DFT results

When As2Te3 (C2/m) is measured, the electron mass is 0.36 m_e (300 K).
Q: What does r²SCAN+D3(BJ) give for As2Te3 (space group C2/m) (remark: doubtful: the gap is so narrow that the bands may be inverted)?
A: The mean electron mass is 0.16 electron masses.

Task: estimate the GLLB-SC result for Bi4ZnCdS8 (space group I-4).
Answer: mean electron mass 0.29 electron masses